r2SCAN + defect scattering theory predicts that Ir on Al's site in IrAl (Pm-3m) (remark: not checked against measurements; may not be converged with the cell's size; spin-orbit coupling would change it) has a residual resistivity in the dilute limit of 35.1 μΩ cm per at.%.
PBEsol + defect scattering theory predicts that platinum at the silicon position in cubic RuSi (No. 221) (remark: not checked against measurements; spin-orbit coupling would change it) has a residual resistivity in the dilute limit of 34.9 μΩ cm per at.%.